DFT results

We ran HSE on a tetragonal LaMgSn(100) slab [I4/mmm] (film thickness 9.1 Å) (remark: doubtful: it includes the strain energy of another functional's geometry) and found that its surface energy σ is 1.09 J/m².